Calculated properties

| Formula | Symmetry | Case | Functional | Remark | Result |
|---|---|---|---|---|---|
| Ba1 In1 Te3 Tl3 | Fmm2 | - | HSE06 | - | calculated band-gap energy 0.45 eV |
| Ba2 Ge1 Hf1 O6 | Fm-3m | - | PBE | - | calculated density 7.67 g/cm^3; signed distance to the hull of all other phases (positive above) 62 meV per atom; atomization energy per atom 6.00 eV/atom |
| Cs2RhCl6 | I4/mmm | - | r2SCAN+rVV10 | - | formation energy from the elements -1.57 eV/atom |
| F6 K1 Mn1 Ni1 | Imma | - | r2SCAN+U | - | net spin moment 0.00 μB/atom |
| B4 Fe1 Mn3 | Pm | - | PBE | - | largest atomic magnetic moment 1.84 Bohr magnetons; net magnetization 1.26 T; abs(P(E<sub>F</sub>)) 41 %; magnetic energy difference ΔE = E<sub>other</sub> − E<sub>FM</sub> (lowest-energy other order) 113 meV per magnetic atom |
| Al2CO | Pmc21 | - | G0W0 with spin-orbit coupling | - | calculated band-gap energy 4.15 eV |
| Li3 Ni2 O6 Ru1 | C2 | - | r2SCAN+U | - | calculated density 5.22 g/cm^3 |
| YbBr3 | R-3 | - | PBEsol | - | non-f band gap (PBEsol, valence from the Hubbard-I limit) 3.7 eV |
| Ba1 Se4 Ta2 | Cmm2 | - | r2SCAN+rVV10 | - | calculated density 7.81 g/cm^3; signed distance to the hull of all other phases (positive above) 33 meV per atom; atomization energy per atom 5.55 eV/atom |
| F6 Mn1 Na1 Ti1 | P4<sub>2</sub>nm | - | r²SCAN | - | calculated density 3.41 g/cm^3; signed distance to the hull of all other phases (positive above) 6 meV per atom; atomization energy per atom 4.86 eV/atom |
| L21 Ni<sub>2</sub>MnSb | - | - | r²SCAN | - | bulk modulus B<sub>0</sub> 149 GPa |
| B2 Si2 U1 | P4/mmm | - | r²SCAN | - | net spin moment 0.00 μB/atom |
| Br5 Ce1 Rb2 | Pnma | - | r2SCAN+U | the magnetic order is undecided | net spin moment 0.12 μB/atom |
| 4H-BaRhO<sub>3</sub> | - | - | r²SCAN | - | mean energy of the filled oxygen p states -3.62 eV |
| F7 Sm1 Zr1 | P2<sub>1</sub> | - | PBEsol | - | Hubbard-I f-to-conduction-band excitation energy 8.3 eV |
| F6 Lu1 Tl1 | P-6 | gap: HSE06, wavelength: 589, thickness: 500 | an independent-particle absorption spectrum (r2SCAN+rVV10, shifted to HSE06's gap) | - | Abbe number 53.7 |
| RbNbTeO6 | Imma | - | r2SCAN+rVV10 | - | net spin moment 0.00 μB/atom |
| MgIn2Se4 | P21/m | - | r²SCAN | - | net spin moment 0.00 μB/atom |
| Li4Sr3Ge2N6 | C2/m | - | r2SCAN+rVV10 | - | net spin moment 0.00 μB/atom |
| Na1 O6 Os1 Pb1 Ti1 | Cm | - | r²SCAN | - | formation energy from the elements -1.97 eV/atom |
| Bi2 Br2 O4 Pb1 | Ccce | - | HSE06 | - | calculated band-gap energy 1.54 eV |
| HfTaTeI7 | P-1 | - | r2SCAN+D4 | - | mean atomic volume 39.5 Å³/atom |
| Be1 F3 Li1 | C2 | - | r²SCAN | - | shear modulus 18.9 GPa; Young's modulus 46 GPa |
| K1 Na1 O6 Ta2 | Fm-3m | - | r²SCAN | - | mean atomic volume 12.5 Å³/atom |
| C3 Cl3 F1 S2 | P-1 | - | r2SCAN+D4 | - | calculated density 2.16 g/cm^3 |
| As3 Cs1 Fe1 Mn3 | Pmm2 | - | r2SCAN+rVV10 | the magnetic order is undecided | net spin moment 0.00 μB/atom |
| La2 O7 Pb2 | Fd-3m | - | r²SCAN | - | calculated density 8.00 g/cm^3; signed distance to the hull of all other phases (positive above) -112 meV per atom; atomization energy per atom 5.36 eV/atom |
| Ac2 Fe1 Ni1 O6 | Fm-3m | - | r²SCAN | - | mean atomic volume 12.2 Å³/atom |
| O6 Ta1 Tl1 W1 | Imma | - | r²SCAN | - | calculated band-gap energy 3.33 eV |
| Cs1 O5 Ti2 Tl1 | Cm | - | DD-r2SCANH with spin-orbit coupling | - | calculated band-gap energy 4.89 eV |
| Br1 F3 Pd1 Rb2 | Amm2 | - | r²SCAN | - | mean atomic volume 22.6 Å³/atom |
| Ac1 Li1 O4 Si1 | Pbcn | - | HSE06 | - | net spin moment 0.00 μB/atom |